We ran SevenNet-0 (machine-learned potential) on monoclinic Ba2Ca2LiMg3Zn4 (Pm) and found that its volume is 26.8 Å3/atom.
We ran r²SCAN on monoclinic ordered NiGe0.5Si0.5 (P21/m) and found that its volume is 12.6 Å3/atom.
We ran GGA-PBE on tetragonal ZnPb (P4/mmm) (remark: doubtful: the k-mesh, or the interpolation on it, may be too coarse) and found that its volume is 24.5 Å3/atom.
When monoclinic HfTi2VO8 (P2) is calculated with LDA, the volume is 11.5 Å3/atom.